First-principles data

PBEsol predicts that monoclinic ordered Sc2S0.5Se2.5 in C2/m has a minimum optical phonon frequency ω_min at the Γ point (imaginary modes negative) of 68.08 1/cm.